Computed values

According to WC, Ba3 O1 S1 Se3 Si1 (Cm, monoclinic) (remark: doubtful: it includes the strain energy of another functional's geometry) has an E<sub>mix</sub> (ref. Ba<sub>3</sub>SiS<sub>4</sub>O and Ba<sub>3</sub>SiSe<sub>4</sub>O, both R3m) of -3.040 meV/atom.